Calculated properties

compound  space group  system  theory  remark  result
K₆Si₂O₇  P2₁/c, monoclinic  -  r²SCAN  doubtful  harmonic mean of the directional hole effective masses 7.452 mₑ
MnFe2Co2  Fmmm  -3% biaxial strain in the (001) plane, other dimensions held  GGA-PBEsol  -  calculated energy gap 0.00 eV
ZrAs  Fm-3m  -  GGA-PBE  without LO-TO splitting  highest-frequency Γ mode without LO–TO splitting 227 cm-1
CoPt2Ni  R3m  -  GGA-PBEsol  -  ħω_p,c 5.106 eV; ρ0λ averaged over transport directions 6.138 10⁻¹⁶ Ω m²; ab-plane ρ × λ 5.044 10⁻¹⁶ Ω m²; ρ0 × λ (∥ c) 10.85 10⁻¹⁶ Ω m²
Sb₂STe₂  P3m1, trigonal  (0001) plane strained biaxially by -3.6%  HSE03  -  calculated energy gap 0.00 eV
GeSi₂N₄  Pm, monoclinic  (001) biaxial strain, ε∥ = +1.6%, ε⊥ = 0  GGA-PBE  -  harmonic mean of the directional hole effective masses 1.164 mₑ; total energy per atom referenced to zero strain 8.566 meV/atom; direction-averaged in-plane stress σip (positive for tension) 7.587 GPa
HfSSe  P3m1, trigonal  -  DFT-LDA  -  volume per atom 21.9 Å³ per atom
GaInN₂  Pmn2₁, orthorhombic  (001) biaxial strain, ε∥ = +2%, ε⊥ = 0  GGA-PBE  -  avg. NN distance rNN 2.039 Å; minimum distance from Ga to its nearest neighbors 1.979 Å; longest Ga bond length in the first coordination shell 2.059 Å